DFT results

ZrGe₀.₉Si₀.₁O₄ (I4₁/a), configurationally random alloy | r2SCAN | mixing enthalpy 1.6 meV atom⁻¹ | mixing enthalpy interaction parameter 0.108 eV per shared site | volumetric mass density 5.93 g/cm^3 | deviation from Vegard's law, (V − V_Vegard)/V_Vegard 0.0 %
Fe5O7 (C2/m), (10-1) surface, ending in half a plane of FeO over FeO and O | r2SCAN | mean E_surf 1.40 J m⁻² | average of the principal surface stresses (mean of both faces, tension positive) -1.7 N/m
M'-LuTaO₄, neutral O vacancy (V_O), Wyckoff position 4g (0.27, 0.43, -0.0), O-rich limit | r2SCAN | unrelaxed defect formation energy 6.42 eV | ΔM_tot 0.0 μ_B
Mn₂.₅V₂.₅SiB₂ (I4/mcm), configurationally random alloy | r2SCAN | formation energy from the elements -0.54 eV/atom
Ni (Fm3̄m), migration of the F interstitial, fcc | r2SCAN | Em (3D) 0.83 eV
Ag₂CdSiS₄ (Pmn2₁), Cd vacancy (V_Cd), at the chemical potential limit most favorable to the defect | r2SCAN with HSE06 band edges (remark: further charges may be stable) | formation energy (EF = Eg/2) 0.54 eV
polar orthorhombic HfO₂ (Pca2₁), Rh atom occupying a Hf lattice site (Rh_Hf) | HSE06 | zero-phonon line (ZPL) for hole capture at q = -2 3.59 eV | Franck-Condon shift dFC for capture of a hole by a center of charge -2 1.40 eV | mean energy of the phonons coupled to hole capture by a centre of charge -2 53 meV | lower bound on the electron–phonon coupling strength (Huang–Rhys S) for hole capture at defect charge -2 26.5 | classical activation energy for non-radiative capture of a hole by the defect with charge -2 0.87 eV | peak emission energy Eem for hole capture at charge -2 (if radiative) 2.20 eV
SmRhSi₃ (I4mm), (101) surface plane, top layer Sm, then Si and, on the other side, top layer Si, then Si and Rh | r2SCAN | mean E_surf 1.42 J m⁻² | average of the principal surface stresses (mean of both faces, tension positive) 1.4 N/m